Calculated properties

We ran PET-OMat-S (machine-learned potential) on NiZnGa [Amm2] and found that its lowest zone-center optical phonon frequency (negative if imaginary) is 56.67 cm^-1.

We ran DFT-r2SCAN on NiAgIn4 [P4/mmm] and found that its lowest zone-center optical phonon frequency (negative if imaginary) is 72.17 cm^-1.